Computed values

ScBiO2Se (Cmcm) / r²SCAN (remark: doubtful: it includes the strain energy of another functional's geometry) / mixing enthalpy with respect to I4/mmm Bi2O2Se and I4/mmm Sc2O2Se: 41.23 meV atom⁻¹
Sc3BiO4Se2 (Amm2) / r²SCAN (remark: doubtful: it includes the strain energy of another functional's geometry) / mixing enthalpy with respect to I4/mmm Bi2O2Se and I4/mmm Sc2O2Se: 34.44 meV atom⁻¹